Simulation summary

- Rb2Zr(IO3)6 in R-3: r²SCAN highest polar longitudinal frequency 833 cm-1
- BaZnGaF7 in P21/c: r²SCAN highest polar longitudinal frequency 571 cm-1
- MgTiIrAl in F-43m: r²SCAN highest polar longitudinal frequency 373 cm-1
- SrHfSi2O7 in C2: r²SCAN highest polar longitudinal frequency 1088 cm-1
- TeSO5 in P-1: r²SCAN and r²SCAN+rVV10 highest polar longitudinal frequency 1324 cm-1
- FeGa2Se4 in P-42m: r²SCAN and PBEsol+U highest polar longitudinal frequency 289 cm-1
- Sr4RhNbO8 in Cmmm: r²SCAN highest polar longitudinal frequency 781 cm-1
- Tl4V2O7 in P-3m1: r²SCAN highest polar longitudinal frequency 902 cm-1
- BaMn2Sb2 in I4/mmm: r²SCAN+rVV10 and HSE06 highest polar longitudinal frequency 212 cm-1
- Sr2MgBiP in Cmc21: r²SCAN and r²SCAN+rVV10 highest polar longitudinal frequency 298 cm-1
- BaZnV2O7 in P21/c: r²SCAN highest polar longitudinal frequency 990 cm-1
- CsCdBr3 in P63/mmc: r²SCAN and r²SCAN+rVV10 highest polar longitudinal frequency 176 cm-1
- Tb3Cu3Sb4 in I-43d: r²SCAN highest polar longitudinal frequency 201 cm-1
- LaBiO2S in P21/m: r²SCAN highest polar longitudinal frequency 540 cm-1
- Cs4Au6S5 in P31m: r²SCAN and r²SCAN+rVV10 highest polar longitudinal frequency 357 cm-1
- Zr2TiNi4Sb4 in I-42m: r²SCAN highest polar longitudinal frequency 271 cm-1